formula; symmetry; case; theory; remark; K impurity formation energy, referenced to bulk K and bulk Ti [eV]
TiSi (titanium monosilicide); Pnma; potassium replacing titanium; optB86b-vdW on r2SCAN geometries; not checked against measurements; 5.70